Computed values

The O atom (of those within 4 Å) whose 1s level changes most at an O vacancy holding one H (charge +1) in underdense amorphous InGaZnO4 of density 5.53 g/cm³ was studied in r2SCAN ΔSCF (remark: not checked against measurements; a learned potential made the glass; some sites aren't minima in HSE06; some sites include a lasting rearrangement of the glass), where its 1σ of the O 1s CLS (N = 24 sites) equals 0.51 eV.

A hydroxyl's O at interstitial H (charge -1; with two electrons trapped on metals) in amorphous Ga-Zn-O with Ga:Zn = 5:1 was studied in r2SCAN ΔSCF (remark: a learned potential made the glass; some sites may ionize in a larger cell; some sites include a lasting rearrangement of the glass; most sites are probably less stable than at charge +1), where its 1σ of the O 1s CLS (N = 8 sites) equals 0.73 eV.

A hydroxyl's O at interstitial H (charge -1; with two electrons trapped on metals) in amorphous In-Zn oxide (In:Zn = 2:1) was studied in LAK ΔSCF on r2SCAN geometries (remark: a learned potential made the glass; most sites may ionize in a larger cell; some sites aren't minima in HSE06; most sites include a lasting rearrangement of the glass; most sites are probably less stable than at charge +1), where its 1σ of the O 1s CLS (N = 8 sites) equals 0.33 eV.

The O atom (of those within 4 Å) whose 1s level changes most at an O vacancy holding one H (charge -1; with two electrons trapped on metals) in amorphous 2:1:3 indium-gallium-zinc oxide was studied in HSE06 ΔSCF on r2SCAN geometries (remark: not checked against measurements; a learned potential made the glass; some sites may ionize in a larger cell; some sites include a lasting rearrangement of the glass; most sites are probably less stable than at charge +1), where its 1σ of the O 1s CLS (N = 6 sites) equals 0.49 eV.

Within LAK ΔSCF on r2SCAN geometries, a hydroxyl's O at interstitial H (charge -1; with two electrons trapped on metals) in amorphous In-Ga-O with In:Ga = 3:1 (remark: a learned potential made the glass; most sites may ionize in a larger cell; some sites aren't minima in HSE06; some sites include a lasting rearrangement of the glass; most sites are probably less stable than at charge +1) is found to have a 1σ of the O 1s CLS (N = 15 sites) of 0.47 eV.

A hydroxyl's O at interstitial H (charge -1; with two electrons trapped on metals) in amorphous In-Zn oxide (In:Zn = 5:1) was studied in r2SCAN ΔSCF (remark: a learned potential made the glass; most sites may ionize in a larger cell; most sites include a lasting rearrangement of the glass; most sites are probably less stable than at charge +1), where its 1σ of the O 1s CLS (N = 8 sites) equals 0.39 eV.

The O atom (of those within 4 Å) whose 1s level changes most at an O vacancy holding one H (charge -1; with two electrons trapped on metals) in amorphous 10:1:1 indium-gallium-zinc oxide was studied in HSE06 ΔSCF on r2SCAN geometries (remark: not checked against measurements; a learned potential made the glass; most sites may ionize in a larger cell; some sites include a lasting rearrangement of the glass; most sites are probably less stable than at charge +1), where its 1σ of the O 1s CLS (N = 9 sites) equals 0.36 eV.

Within LAK ΔSCF on r2SCAN geometries, the O atom (of those within 4 Å) whose 1s level changes most at interstitial H (charge -1) in amorphous In-Ga-Zn oxide (In:Ga:Zn = 1:3:6) (remark: not checked against measurements; a learned potential made the glass; some sites include a lasting rearrangement of the glass; most sites probably have a lower form) is found to have a 1σ of the O 1s CLS (N = 16 sites) of 0.52 eV.

The O atom (of those within 4 Å) whose 1s level changes most at an O vacancy holding one H (charge +1) in amorphous 3:2:1 indium-gallium-zinc oxide was studied in r2SCAN ΔSCF (remark: not checked against measurements; a learned potential made the glass; some sites include a lasting rearrangement of the glass), where its 1σ of the O 1s CLS (N = 6 sites) equals 0.65 eV.

A hydroxyl's O at interstitial H (charge +1) in amorphous In-Zn-O with In:Zn = 1:3 was studied in r2SCAN ΔSCF (remark: a learned potential made the glass; some sites include a lasting rearrangement of the glass), where its 1σ of the O 1s CLS (N = 15 sites) equals 0.33 eV.

Within r2SCAN ΔSCF, a hydroxyl's O at interstitial H (charge -1; with two electrons trapped on metals) in amorphous Ga-Zn-O with Ga:Zn = 1:2 (remark: a learned potential made the glass; some sites may ionize in a larger cell; some sites include a lasting rearrangement of the glass; most sites are probably less stable than at charge +1) is found to have a 1σ of the O 1s CLS (N = 8 sites) of 0.60 eV.

Within HSE06 ΔSCF on r2SCAN geometries, the O atom (of those within 4 Å) whose 1s level changes most at an O vacancy holding one H (charge +1) in amorphous 2:1:1 indium-gallium-zinc oxide (remark: not checked against measurements; a learned potential made the glass; some sites include a lasting rearrangement of the glass) is found to have a 1σ of the O 1s CLS (N = 20 sites) of 0.38 eV.